[r²SCAN] Mg2Cd2SSeTe2 (Pmm2), -1% biaxial strain in the (001) plane: strain energy = 0.904 meV atom⁻¹, direction-averaged in-plane stress σ_ip (positive for tension) = -0.448 GPa